Computed values

| compound | case | functional | remark | result |
|---|---|---|---|---|
| hydroxylated anatase TiO2(001) with 4.7 terminal OH/nm² | reaction O-H* + (O)2Ti(NMe2)2* → (O)3Ti(NMe2)* + HNMe2 (later ligand exchange; following O-H* + Ti(NMe2)4 → O-Ti(NMe2)3* + HNMe2 and then O-H* + O-Ti(NMe2)3* → (O)2Ti(NMe2)2* + HNMe2; the grafted Ti is bonded to two O of the surface), 1.28 nm² cell | HSE06-D3(BJ)//r2SCAN+rVV10 | r2SCAN+rVV10 missed its lab check on barriers; a lower path may exist; the proton has already passed before the step; the starting fragment isn't quite the equation's | activation barrier, largest rise from a minimum to a saddle 0.73 eV |
| β-Si3N4 (0001) surface with NH2 and NH densities of 6.0 and 6.0 nm⁻², respectively | reaction N-TaCl4* + NH3 → N-TaCl3(NH2)* + HCl (co-reactant's ligand exchange; following N-H* + TaCl5 → N-TaCl4* + HCl; the grafted Ta is bonded to one N of the surface; one surface proton has also moved), 1.50 nm² cell | ωB97M-V//r2SCAN+rVV10 | r2SCAN+rVV10 missed its lab check on barriers; the saddle may be that of another motion | activation barrier, largest rise from a minimum to a saddle 1.30 eV; ETS relative to separated reactants 0.36 eV |
| bare β-Ga2O3(010) | ligand transfer O* + TiF4 → O-TiF3* + F*, which hands F to a top Ga atom (originally bonded to 3 O), 1.37 nm² cell | HSE06-D3(BJ)//r2SCAN+rVV10 | not checked against measurements; a higher saddle may lie on the way; the saddle may be that of another motion; the surface is metastable, as it has a lower form | reaction barrier with respect to the adsorbed reactant 0.00 eV; transition state energy with respect to the separated reactants -2.99 eV; barrier height for the reverse reaction 0.11 eV |
| amorphous-phase As2Se3 | reaction As-Se + HF → As-F + H-Se of one molecule with one As-Se bond, at the bond with the lowest transition state found | PBE0-D3(BJ) on r2SCAN+rVV10 geometries | barely checked against measurements; a learned potential made the glass; probably about 0.2 eV too low, to judge by coupled cluster on molecules | activation barrier ΔE‡ referenced to the molecule's most stable precursor state at the bond 0.92 eV |